{"compound": "silver nickel tin sulfide (Ag2NiSnS4)", "space_group": "I-4", "method": "PET-OMat-S (machine-learned potential)", "cell volume per atom [Å³ per atom]": 22.5}
{"compound": "intermetallic MnMo7", "space_group": "P4/mmm", "system": "ε_biax = +0.8% in the (100) plane", "method": "r2SCAN meta-GGA", "net spin moment [μB/atom]": 0.27}
{"compound": "chalcopyrite-type CuPN2", "system": "ε_biax = +2.4% in the (001) plane, all other strains zero", "method": "r2SCAN meta-GGA", "photon energy at which the absorption coefficient reaches 10 μm⁻¹ [eV]": 3.390, "optical reflectance for 589 nm light [%]": 19.17, "589 nm refractive index": 2.557, "optical extinction coefficient at a wavelength of 589 nm": 0.000, "193 nm refractive index": 2.275, "optical extinction coefficient at a wavelength of 193 nm": 0.772}
{"compound": "magnesium indium phosphide (MgIn2P2)", "space_group": "P6_3/mmc", "method": "AM05", "ΔHf [eV atom⁻¹]": -0.26}
{"compound": "wurtzite magnesium selenide", "space_group": "P6_3mc", "system": "-2.25% [11-20] uniaxial strain", "method": "HSE06 hybrid DFT", "a-axis length [Å]": 4.228, "c lattice constant [Å]": 6.845, "volumetric mass density [g/cm3]": 3.289, "mean distance to the closest neighbouring atom [Å]": 2.562, "shortest Se–neighbor distance in the first coordination shell [Å]": 2.562, "longest Se–neighbour distance in the first coordination sphere [Å]": 2.578, "experimental value": "unstrained MgSe (hexagonal, P63mc): a = 4.145, c = 6.723 Å; unstrained MgSe (rock salt, Fm-3m): density = 4.21 g/cm³"}
{"compound": "mercury zinc sulfide (Hg2Zn5S7)", "space_group": "R3m", "method": "DFT (PBEsol)", "second-order elastic constant C33 [GPa]": 138.6, "second-order elastic constant C44 [GPa]": 22.77, "VRH Poisson's ratio": 0.334, "polycrystalline longitudinal elastic wave velocity vl [km/s]": 4.432, "polycrystalline shear wave velocity [km/s]": 2.214, "elastic-constant Debye temperature TD [K]": 268.7}
{"compound": "intermetallic Fe14CoCd", "space_group": "Cmmm", "system": "ε_biax = +2.4% in the (001) plane", "method": "r2SCAN meta-GGA", "a-axis length [Å]": 5.967, "b [Å]": 8.451, "c lattice constant [Å]": 7.964, "volumetric mass density [g/cm3]": 7.883, "mean distance to the closest neighbouring atom [Å]": 2.454, "shortest Fe–neighbor distance in the first coordination shell [Å]": 2.380}
{"compound": "C16H10ZnN4O2", "space_group": "P-1", "method": "r2SCAN meta-GGA", "hole eff. mass (directional harmonic avg.) [m0]": 2.699}
{"compound": "intermetallic NbCu2CoAl2", "space_group": "Pmma", "system": "+2% [010] uniaxial strain", "method": "DFT-LDA", "D(E) averaged from about 0.4 eV below to about 0.4 eV above EF [states/eV per atom]": 0.563, "strain energy [meV per atom]": 1.248, "σ_uniaxial (tensile > 0) [GPa]": 1.535}
{"compound": "intermetallic Zr8Co6PdPt", "space_group": "P2/m", "method": "DFT (PBEsol)", "remark": "doubtful", "D(E) averaged from about 0.4 eV below to about 0.4 eV above EF [states/eV per atom]": 1.037, "spin polarization ratio near the Fermi energy [%]": -0.98, "Voigt–Reuss–Hill shear modulus [GPa]": 31.41, "VRH Young's modulus [GPa]": 88.02, "largest single-site spin moment (m_max) [Bohr magnetons]": 0.644, "VRH Poisson's ratio": 0.401}
{"compound": "intermetallic Fe4Al", "space_group": "I4/m", "method": "r2SCAN-L", "computed E_gap [eV]": 0.00}
{"compound": "intermetallic CoPt2Ni9", "space_group": "P-3m1", "system": "ε_biax = +0.5% in the (0001) plane", "method": "PBEsol+DMFT", "largest local d moment surviving at long times in the paramagnet [Bohr magnetons]": 1.619, "maximum short-time (τ = 0) d-shell moment [Bohr magnetons]": 1.887}